compound & space group & case & functional & remark & result \\
\hline
low quartz (silica) & - & Sn-S pair (SnSi–SO), M_tot = 1 μ_B at q = +3, M_tot = 0 μ_B at q = +2, metastable state at q = +2 & hybrid DFT (HSE06) & it has rearranged away from the named sites; one charge is never the lowest (negative U); an unsure charge correction; such barriers missed their lab check, and real ones can be far lower & classical hole-capture energy barrier from the crossing of the configuration-coordinate curves, initial charge +2 0.00 eV; Marcus activation energy for hole capture by the defect in charge state +2 0.00 eV \\
rhodium silicide & Pnma & La substitutional on Rh (LaRh) & DFT (r2SCAN) & - & QTAIM atomic charge q(La) 1.39 e; local magnetic moment on La 0 Bohr magnetons; V_rel 21.1 Å3; minimum La-Rh distance 2.64 Å; minimum La-Si distance 2.87 Å \\
a bilayer of WSiGeN4 (N-Si-N-W-N-Ge-N from the bottom) sliding from AbBcBbA BaAcAaB to AbBcBbA CbBaBbC stacking & - & sites lettered from the bottom, anions in capitals & DFT (LDA) & not checked against measurements & peak interlayer shear stress (out of AbBcBbA BaAcAaB stacking) 1269 MPa \\
hydroxylated m-ZrO2 ((-111)) with surface densities of 2.3 terminal OH, 2.3 bridging OH and 2.3 H2O per nm² & - & reaction O-H* + AlMe2(OiPr) → O-AlMe(OiPr)* + CH4 (first ligand exchange), surface cell area 1.33 nm² & HSE06-D3(BJ)//r2SCAN+rVV10 & r2SCAN+rVV10 missed its lab check on barriers; other bonds change too & Ea (relative to the adsorbed state) 0.61 eV \\
hydrogen interstitial (H_i) in a-In-Ga-Zn-O with In:Ga:Zn = 2:3:1 & - & Δμ = 0 relative to ½H2, EF = CBM, sample 6 with 174 atoms & HSE06 (relaxed in HSE06) & a learned potential made the glass; the activation energy is too high, to judge by measurements & formation plus migration energy for long-range diffusion, from the lowest-energy site, charge state +1 0.42 eV \\
amorphous In-Ga oxide (In:Ga = 1:2) & - & O atom (bonded to 1 In and 2 Ga; 3.20 Å from the defect) at an O vacancy (charge 0; the missing O was bonded to 3 Ga; nearest metals Ga at 1.5 Å, Ga at 1.6 Å, Ga at 2.6 Å, In at 3.1 Å and Ga at 3.4 Å) & HSE06 on r2SCAN geometries & such values missed their lab check; a learned potential made the glass & ¹⁷O quadrupole coupling constant (C_Q) 4.76 MHz \\
Cu monomer at a close-packed step on Ni(100) & - & - & transition-state theory on r2SCAN+rVV10 with RPBE's prefactor & this method missed its lab check on barriers & intralayer hop rate per path on the terrace, 25 °C 470 s⁻¹; intralayer hop rate per path on the terrace, 100 °C 44000 s⁻¹; intralayer hop rate per path on the terrace, 250 °C 7.8e+06 s⁻¹; intralayer hop rate per path on the terrace, 400 °C 1.4e+08 s⁻¹ \\
Bi_5 cluster on Ru(0001) fully covered with H occupying the fcc hollow sites & - & most stable cluster geometry obtained, surface reaction not included & DFT (PBEsol) & the same calculation in r2SCAN+rVV10 missed its lab check; includes the adatoms' reaction with the surface's H; a larger cell may hold a lower, longer shape & energy per atom to break the cluster up completely into isolated adatoms on the surface -0.31 eV; energy to remove one atom from the cluster as an isolated adatom -1.00 eV \\